Within GW (G0W0@HSE06), ClH$_{2}$HgN in No. 51 is found to have a calculated band gap of 5.11 eV. Re3S3Se2Te in Cm was studied in r2SCAN+rVV10, where its formation energy per atom equals -0.29 eV atom⁻¹. Within PBEsol, Ga$_{2}$MnOS$_{3}$ in No. 1 is found to have a polycrystalline shear modulus in the Voigt-Reuss-Hill approximation of 24.59 GPa, a Young's modulus (Voigt–Reuss–Hill average) of 63.79 GPa, a highest zone-center phonon frequency of the computed cell of 574.0 1/cm, a formation energy referenced to the I$\bar{4}$ phases of MnGa$_{2}$S$_{4}$ and MnGa$_{2}$O$_{4}$ of 25.16 meV per atom, a ν (Hill average) of 0.297 and a longitudinal acoustic velocity (polycrystalline average) of 4.723 km s⁻¹. Within PET-MAD-S 1.6 (machine-learned potential), FLuTe in No. 166 is found to have a compression modulus of 65 GPa.